N on C's site with added H near the interface of nitrided SiO2 on the polar faces of 4H-SiC, 1.4 Å into the 4H-SiC from interface 1, the Si face, (0001), of 4H-SiC against nitrided SiO2
functional: r2SCAN
remark: one site in one model; its depth differs with its charge; this method missed its lab check
d(N-H), q = +2: 1.037 Å
harmonic N-H bond-stretching frequency, q = +2: 3167 cm^-1
anharmonic N-H stretch wavenumber, charge state +2: 2950 cm^-1
harmonic vibrational frequency of the N-D stretch, charge +2: 2314 cm^-1
N-D stretch frequency including anharmonicity, defect charge +2: 2199 cm^-1

S on N's site with added H near the interface of Al2O3 on GaN(0001), interface 1 (Al<sub>2</sub>O<sub>3</sub> on Ga-polar GaN(0001)), 4.1 Å into the GaN
functional: r2SCAN
remark: one site in one model; its depth differs with its charge; this method missed its lab check
d(N-H), q = +2: 1.012 Å
harmonic N-H bond-stretching frequency, q = +2: 3540 cm^-1
anharmonic N-H stretch wavenumber, charge state +2: 3393 cm^-1
harmonic vibrational frequency of the N-D stretch, charge +2: 2586 cm^-1
N-D stretch frequency including anharmonicity, defect charge +2: 2507 cm^-1